Q: What does r2SCAN+rVV10 give for γ-FeO(OH) (space group Cmc21) (temperature: 300)?
A: The proportion of heat-carrying phonon scattering due to four-phonon interactions in an r2SCAN BTE calculation at 300 K is 7.4 % and the phonon mean free path at which the normalized cumulative κ_L reaches 0.5 (BTE with r2SCAN, T = 300 K) is 61.6 nm.

Task: estimate the DFT-HSE06 result for Ca4SbBr5 (space group Cmmm).
Answer: theoretical min. direct gap 2.50 eV

Q: What does r2SCAN+rVV10 give for Os2AgB3 (space group P-3m1)?
A: The bulk modulus B_0 is 240 GPa.

Task: estimate the DFT-PBEsol result for CaHf3S6 (space group C2/m).
Answer: average volume per atom 21.8 Å3/atom

Task: estimate the r2SCAN+U result for NbTaCu2O6 (space group C2/m).
Answer: modulus of elasticity in shear 28 GPa and Young's modulus 72 GPa

Q: What does Boltzmann equation in the hybrid HSE06 give for CuAu-ordered AlGaN2 (temperature: 300, grain: 20)?
A: The mean phonon thermal conductivity at 300 K from Boltzmann transport with the HSE06 hybrid functional is 148.82 W m-1 K-1, the lattice contribution to the thermal conductivity at 300 K, minimized over direction (Boltzmann equation, HSE06 hybrid functional) is 122.88 W m-1 K-1, the HSE06 Boltzmann-transport lattice thermal conductivity anisotropy (highest/lowest direction) at 300 K is 1.32, the phonon ⟨Γ/ω⟩ at 300 K (HSE06, BTE) is 0.33 %, the off-diagonal fraction κ_OD/κ_L at 300 K from phonon Boltzmann transport at the HSE06 level is 0.04 % and the orientation-averaged phonon thermal conductivity at 300 K for a crystallite size of 20 nm, calculated with the HSE06 hybrid functional is 18.4 W m-1 K-1.

Q: What does r2SCANh give for TiZr2Zn3N6 (space group P31m) (remark: without LO-TO splitting)?
A: The top zone-centre optical mode is 706 1/cm.

Q: What does r2SCAN, of the electrons alone, at long wavelengths give for BeMgF4 (space group Cmcm)?
A: The optical anisotropy Δn is 0.005 and the refr. index is 1.385.